crystal  theory  remark  result
In in Cu  r2SCAN  -  change in stacking fault energy per unit solute concentration -5.14 mJ/m² per at.%; solute-free stacking fault energy 51.1 mJ/m²; lattice volume expansion per solute atom 9.81 Å3
BaO2(001) on a hexagonal Si3N4(10-10) substrate  r2SCAN+rVV10 with HSE06 band edges  -  barrier height for holes going from BaO2 to Si3N4 0.0380 eV; barrier height for electrons going from Si3N4 to BaO2 -1.90 eV
ZnAl2O4(100) with an Er(10-10) overlayer  r2SCAN+rVV10 with HSE06 band edges  this method failed a lab check: a barrier's change between two metals on one substrate; 4f levels left out  n-type Schottky barrier 1.26 eV; p-type Schottky barrier 4.78 eV
film of Na(111) on V2GaC(0001)  r2SCAN+rVV10  -  work of separation 1.36 J m-2; d_min (film–substrate) 2.98 angstrom; ΔΦ (Na relative to V2GaC) -2.22 eV